DFT results

aminated (001) facet of monoclinic HfO₂ with bridge sites occupied by NH₂ at 3.8 groups/nm² and OH at 3.8 groups/nm², reaction O-H* + HfCl4 → O-HfCl3* + HCl, cell footprint 1.06 nm², gas pressure set to 10 Pa | transition-state theory on r²SCAN+rVV10 (remark: this method missed its lab check on sticking probabilities; the slab has a lower form) | Arrhenius Ea of the reaction from the adsorbed state at 250 °C 1.05 eV | log10 of the first-order pre-exponential factor for reaction of the adsorbed species in s⁻¹ at 250 °C 12.7 | log10 of the surface reaction rate constant relative to the adsorbed state, k in s⁻¹, T = 250 °C 2.6 | log10(k_−1/s⁻¹) for the reverse step at 250 °C 2.2 | log10 of the reactive uptake coefficient at 250 °C 0.0